DFT results

| Crystal | Symmetry | Method | Result |
|---|---|---|---|
| ZrMnIn2Te4 | I-42m | PET-OMat-S (machine-learned potential) | Γ-point frequency of the computational cell's topmost phonon branch 226.9 cm-1 |
| VTiHfN3 | C2/c | PET-OMat-S (machine-learned potential) | Γ-point frequency of the computational cell's topmost phonon branch 713.0 cm-1; energy relative to the ordered Imm2 structure -0.655 meV per atom |
| rock-salt ZnO | Fm-3m | PBEsol | Γ-point frequency of the computational cell's topmost phonon branch 501.3 cm-1 |
| In | R-3m | PBEsol | Γ-point frequency of the computational cell's topmost phonon branch 141.6 cm-1 |